Simulation summary

formula; space group; method; result
RbGaO₂; I4̄2d, #122; r2SCAN+SOC; "valence spin splitting 3 meV; conduction spin splitting 0.00 meV"
CsCeSiS₄; Pnma, #62; HSE06 hybrid DFT; calculated band gap 3.44 eV
Rb₂AgCl₃; Pnma, #62; r2SCAN+rVV10 shifted to the HSE06 gap; "refractive index at 589 nm (along a) 1.69; refractive index at 589 nm (along b) 1.71; refractive index at 589 nm (along c) 1.69"
Li₇IrO₆; R3, #146; HSE06 hybrid DFT; "sizes of the largest moments within atomic spheres (Ir) 0.90 μB; sizes of the largest moments within atomic spheres (O) 0.17 μB"